DFT results

GLLB-SC run on Ga₂SeTe₂ (Imm2) finished: mean electron mass = 0.16 m_e
GGA-PBEsol run on Cs2ZnGeSe4 (P4/nbm) finished: energy of formation = -0.8 eV/atom
GGA-PBEsol run on Mg₃Hg₄Se₇ (R3m) finished: computed band gap = 0.0 eV
SevenNet-0 (machine-learned potential) run on Cd₂InBiO₆ (R3) finished: volume = 14 Å³/atom
PET-OMat-S (machine-learned potential) run on Co₂Sn₃ (C2/m) finished: shear modulus (Hill average) = 31.66 GPa, Young's modulus (Hill average) = 84.80 GPa, energy relative to the P63/mmc structure = 78.63 meV/atom, Poisson's ratio (Hill average) = 0.339, longitudinal speed of sound in a polycrystal = 4.011 km/s, transverse speed of sound in a polycrystal = 1.978 km/s
GAM run on SrCdW2O8 (I-4) finished: mean electron mass = 0.94 m_e
GGA-PBEsol run on Sb₆TeO₁₂ (R-3) (remark: doubtful) finished: hole mass (harmonic mean over directions) = 1.643 m_e
r²SCAN run on Ta₂CrRu (P4/mmm) finished: bulk modulus = 257 GPa
r²SCAN run on CoNiAl₂ (P4/mmm) finished: lowest optical phonon at the zone centre (negative if imaginary) = 192.0 cm⁻¹
SevenNet-0 (machine-learned potential) run on Cs₂N₃I (P4/mbm) finished: elastic constant C44 = 3.84 GPa, Poisson's ratio (Hill average) = 0.242, longitudinal speed of sound in a polycrystal = 2.064 km/s, transverse speed of sound in a polycrystal = 1.204 km/s, elastic Debye temperature = 124.5 K
GFN1-xTB (tight binding) run on pyrite-type SiN₂, -1.2% uniaxial deformation along [001] finished: computed smallest direct gap = 6.987 eV
HSE run on Hf₂NiSi₂ (C2/m), +2.4% equibiaxial strain in (001) finished: volume = 16 Å³/atom